DFT results

Boltzmann equation in the hybrid HSE06, with O's mass set to 38.4 predicts that CaFe2O4-type BaHo2O4 (temperature: 300, mass of: O, mass: 38.4) has a ⟨κ_l⟩ (300 K, BTE, HSE06, one element assigned a different mass) of 3.81 W m-1 K-1, a lattice thermal conductivity along the most conductive direction at 300 K from the Boltzmann transport equation (HSE06, atomic mass of one element changed) of 6.02 W m-1 K-1, a lattice thermal conductivity along the least conductive direction at 300 K (BTE, HSE06, atomic mass of one element changed) of 2.61 W m-1 K-1, a κ_L,max/κ_L,min at 300 K (HSE06 phonon BTE, mass of one element altered) of 2.30, an average isotopically pure lattice thermal conductivity at 300 K (BTE, HSE06, atomic mass of one element changed) of 3.82 W m-1 K-1 and a mean frequency-normalised phonon broadening at 300 K from HSE06 Boltzmann transport with one element's atomic mass artificially changed of 2.23 %.
r2SCAN+rVV10 predicts that monoclinic Ti3NbO8 (P2/m) has a B_0 of 229 GPa.